{"compound": "AlIrNiZr", "space_group": "F4̄3m", "method": "PET-OMat-S (machine-learned potential)", "lowest optical phonon frequency at Γ (imaginary shown as negative) [1/cm]": 102.5}
{"compound": "Ca₂O₃Sc", "space_group": "Immm", "method": "PBEsol", "lowest optical phonon frequency at Γ (imaginary shown as negative) [1/cm]": 204.7}
{"compound": "CoCu₅Ti₆", "space_group": "C2/m", "method": "MACE-MPA-0 (machine-learned potential)", "remark": "doubtful: it relaxed to a cell whose proportions differ from the given one's by over 8%", "lowest optical phonon frequency at Γ (imaginary shown as negative) [1/cm]": 33.84}
{"compound": "AlO₆Ta₂", "space_group": "P4₂/mnm", "method": "MACE-MPA-0 (machine-learned potential)", "lowest optical phonon frequency at Γ (imaginary shown as negative) [1/cm]": 54.77}
{"compound": "Co₂FeNi₂Pt₅", "space_group": "P4/mmm", "method": "EAM (force field)", "lowest optical phonon frequency at Γ (imaginary shown as negative) [1/cm]": 41.49}
{"compound": "Zr10Ga6N", "space_group": "P-31m", "method": "PBEsol", "lowest optical phonon frequency at Γ (imaginary shown as negative) [1/cm]": 52.50}
{"compound": "CrHf₂In", "space_group": "P4/mmm", "method": "PBEsol", "lowest optical phonon frequency at Γ (imaginary shown as negative) [1/cm]": 84.91}
{"compound": "Ba₃CaSr₃", "space_group": "P6₃/m", "method": "PET-OMat-S (machine-learned potential)", "lowest optical phonon frequency at Γ (imaginary shown as negative) [1/cm]": 35.98}
{"compound": "D022 MoNi₃", "method": "PBEsol", "lowest optical phonon frequency at Γ (imaginary shown as negative) [1/cm]": 197.6}
{"compound": "HfMn₆Ta₅", "space_group": "Cmmm", "method": "PET-OMat-S (machine-learned potential)", "lowest optical phonon frequency at Γ (imaginary shown as negative) [1/cm]": 90.40}
{"compound": "Fe₂HfO₆Pb", "space_group": "Pmn2₁", "method": "MACE-MPA-0 (machine-learned potential)", "remark": "not the ground state", "lowest optical phonon frequency at Γ (imaginary shown as negative) [1/cm]": 66.09}
{"compound": "GeNbPt", "space_group": "P2₁/m", "method": "MACE-MPA-0 (machine-learned potential)", "lowest optical phonon frequency at Γ (imaginary shown as negative) [1/cm]": 53.98}
{"compound": "Br₂Cl₄Tl₂Zr", "space_group": "C2/m", "method": "PBEsol", "lowest optical phonon frequency at Γ (imaginary shown as negative) [1/cm]": 21.02}
{"compound": "Ga₂Ni₃Sc", "space_group": "P6₃/mmc", "method": "MACE-MPA-0 (machine-learned potential)", "lowest optical phonon frequency at Γ (imaginary shown as negative) [1/cm]": 69.93}
{"compound": "Co₂Fe₃Ni₃", "space_group": "P4mm", "method": "PBEsol", "lowest optical phonon frequency at Γ (imaginary shown as negative) [1/cm]": 73.65}
{"compound": "Ga₃In₃S₂Te₄", "space_group": "Cm", "method": "rVV10", "lowest optical phonon frequency at Γ (imaginary shown as negative) [1/cm]": 34.28}
{"compound": "AgInLaMg", "space_group": "F4̄3m", "method": "PBEsol", "lowest optical phonon frequency at Γ (imaginary shown as negative) [1/cm]": 76.49}
{"compound": "Cl₆CrCsV", "space_group": "P312", "method": "PET-OMat-S (machine-learned potential)", "lowest optical phonon frequency at Γ (imaginary shown as negative) [1/cm]": 40.70}
{"compound": "CeMgSn₂", "space_group": "I4̄2m", "method": "MACE-MPA-0 (machine-learned potential)", "lowest optical phonon frequency at Γ (imaginary shown as negative) [1/cm]": 45.54}
{"compound": "AsLa₂Se", "space_group": "P4/mmm", "method": "PET-MAD-S 1.6 (machine-learned potential)", "lowest optical phonon frequency at Γ (imaginary shown as negative) [1/cm]": 67.17}
{"compound": "TiCuGeSi", "space_group": "P4/nmm", "method": "PBEsol", "lowest optical phonon frequency at Γ (imaginary shown as negative) [1/cm]": 129.5}
{"compound": "Au₅CuSn₆", "space_group": "P3̄1m", "method": "PBEsol", "lowest optical phonon frequency at Γ (imaginary shown as negative) [1/cm]": 36.55}
{"compound": "Mg₂PtSn", "space_group": "P6₃/mmc", "method": "PBEsol", "lowest optical phonon frequency at Γ (imaginary shown as negative) [1/cm]": 48.16}
{"compound": "AlCaCuZn", "space_group": "R3m", "method": "PBEsol", "lowest optical phonon frequency at Γ (imaginary shown as negative) [1/cm]": 118.0}